DFT results

r2SCAN predicts that PtTiZr2 (space group P4/mmm, #123) has a colour CIELAB (L*) of 81, a colour CIELAB (a*) of 1, a colour CIELAB (b*) of 10 and a colour CIELAB (C*) of 10.
r2SCAN gives AlGa5Ir6 (space group Immm, #71) a colour CIELAB (L*) of 73, a colour CIELAB (a*) of 2, a colour CIELAB (b*) of 2 and a colour CIELAB (C*) of 3.